First-principles data

Crystal & Space group & System & Theory & Remark & Result \\
\hline
SnAu2SrSe4(010) slab & I222 & 7.9 Å thick layer & SOGGA & - & calculated direct band gap 1.272 eV \\
PtZr2Si2(100) slab & P4/mbm & 9.5 Å thick layer & LDA & doubtful: it includes the strain energy of another functional's geometry & γ_surf 2.28 J/m^2 \\
CoRuZrSc & P4mm & - & r²SCAN & - & average DOS within approximately ±0.2 eV of the Fermi level 0.376 states/eV per atom; mean magnitude of the group velocity on the Fermi surface 4.624 10⁵ m/s; spin polarization ratio near the Fermi energy 30.70 % \\
α-Cu3V2O8 & P-1 & Ir substituting for V, 1 in 4 & PBEsol+DMFT & - & largest paramagnetic-state d-shell local moment at long times 0.920 μB; maximum equal-time d-shell moment 1.444 μB \\
YSi2 (yttrium disilicide) & P6/mmm & Li_Si defect, 1/16 substitution & PET-OMAD-S (machine-learned potential) & - & substitutional energy -0.79 eV \\
BaSn2Ge2 & I4/mmm & (100) surface, 7.4 Å film & mBEEF & - & vacuum work function 3.71 eV \\
Rb2SSe2 & Cmc21 & - & DSH & - & calculated VBM–CBM gap 2.72 eV \\
Zn3S2Te & P3m1 & - & r2SCAN+D4 & - & calculated largest gap near E_F 0.788 eV; calculated occupied-unoccupied gap 0.788 eV \\
ZnPtSr(11-20) slab & P-6m2 & 6.5 Å thick layer & optB88-vdW & doubtful: it includes the strain energy of another functional's geometry & γ_surf 1.00 J/m^2 \\
FeN4 & P-1 & C substituting for N (3-fold site), 1 in 28 & r2SCAN+rVV10 & - & average DOS within approximately ±0.4 eV of the Fermi level 0.175 states/eV per atom; spin polarization ratio near the Fermi energy -19.07 %; total magnetic moment per cell 1.026 μB; largest atomic spin magnetic moment 0.796 μB \\
Cu5Ni4Co & C2/m & - & r²SCAN & - & cell volume per atom 11.0 Å^3/atom \\
MnP-type vanadium monosulfide(010) slab & - & 4.7 Å thick layer & HSE06 & doubtful & calculated VBM–CBM gap 0.21 eV \\
Mg2RuGa & P63/mmc & Co substituting for Ru, 1 in 8 & AM05 & - & average DOS within approximately ±0.4 eV of the Fermi level 0.565 states/eV per atom \\
Co2PtPdGe2 & P4mm & Al_Ge defect (next to 4 Co, 1 Pd and 4 Pt), 1/8 substitution & r²SCAN & - & substitutional energy -1.03 eV \\
PdRhIr(10-11) slab & P-3m1 & 9.2 Å thick layer & PBEsol & - & average DOS within approximately ±0.2 eV of the Fermi level 1.431 states/eV per atom \\
Ir8ZrY3 & Cm & V_Y^0 defect (next to 12 Ir, 1 Y and 3 Zr), 36-atom simulation cell, with respect to the elemental phases & PBEsol & - & formation energy E_f 3.73 eV \\